Computed values

PBEsol gives tetragonal Ag$_6$Co$_2$Ti$_3$Zr$_5$ [I4mm] (under an applied pressure of 2.5 GPa) a net magnetization of 0.09 μ_B/atom.
rVV10 predicts that tetragonal MoMnS$_4$Cl [P4/nmm] has a bulk modulus B$_0$ of 30 GPa.
PET-OMat-S (machine-learned potential) predicts that monoclinic HgZnCd$_4$Se$_5$Te [Cm] (-3% [001] uniaxial strain) has a volume of 29.7 Å³ per atom.
GFN1-xTB (tight binding) gives tetragonal Cu$_2$MgI$_4$ [I-42m] a lowest zone-centre optic mode frequency (negative when imaginary) of 55.10 cm-1.
rev-vdW-DF2 predicts that MgGa2SnO6 [P-3m1] has a strong-absorption onset (α = 10 μm⁻¹) of 3.947 eV, an optical reflectance for 589 nm light of 12.45 %, a RI at 589 nm of 2.063, an extinction coefficient k at 589 nm of 0.207, a RI at 193 nm of 2.073 and an extinction coefficient k at 193 nm of 0.508.
MACE-MPA-0 (machine-learned potential) gives orthorhombic SnMg$_2$K$_2$Rb$_2$Si [Amm2] (remark: without LO-TO splitting) a highest Γ-point phonon frequency of 323 cm-1.
PET-OMat-S (machine-learned potential) gives rhombohedral Sn$_5$HfN$_8$ [R-3m] a lowest zone-centre optic mode frequency (negative when imaginary) of 81.91 cm-1.
r2SCAN+rVV10 predicts that Pd3Ni3GeSi5 [P4mm] (-3.6% uniaxial strain along [110], other dimensions held) has a calculated bandgap of 0.00 eV.
HSE06 predicts that Y2PdMn3In4 [P-4m2] has an E$_{form}$ of -0.30 eV atom⁻¹.
HSE06 predicts that trigonal IrCa$_6$O [P-31m] (remark: doubtful: the average over energy may be far from the value at the Fermi level itself, and can even change the other way) has a near-Fermi-level density of states (DOS, window half-width ≈ 0.2 eV) of 0.555 states/eV per atom.
PBEsol+DMFT gives hexagonal Nb$_3$V$_3$Ge$_2$Si [P-62m] a maximum long-time d-shell magnetic moment in the paramagnetic phase of 0.601 μB, a largest instantaneous d-shell moment m$_{inst}$ of 1.948 μB and a mass enhancement m*/m of 1.455.
GFN1-xTB (tight binding) predicts that Zr3Se2 [I4/mmm] (remark: doubtful: it relaxed to a cell whose proportions differ from the given one's by over 8%) has a near-Fermi-level density of states (DOS, window half-width ≈ 0.2 eV) of 3.442 states/eV per atom, a Hill-averaged shear modulus G$_H$ of 17.55 GPa, an isotropic Young's modulus in the Voigt–Reuss–Hill (VRH) scheme of 46.24 GPa, an elastic stiffness constant C$_{11}$ of 75.32 GPa, an elastic stiffness constant C$_{12}$ of 29.39 GPa and an elastic stiffness constant C$_{13}$ of 35.75 GPa.
MACE-MPA-0 (machine-learned potential) predicts that trigonal Al$_5$Ru [P-3m1] has a bulk modulus B$_0$ of 92 GPa.
r²SCAN predicts that tetragonal MnV$_5$Si$_2$ [P-4m2] (+0.75% [001] uniaxial strain) has a volume of 12.4 Å³ per atom.
BLYP gives La4PbAsTe2 [P2/m] a near-Fermi-level density of states (DOS, window half-width ≈ 0.2 eV) of 0.402 states/eV per atom.
PBEsol+U gives cubic SnGd [Pm-3m] a net magnetization of 3.81 μ_B/atom.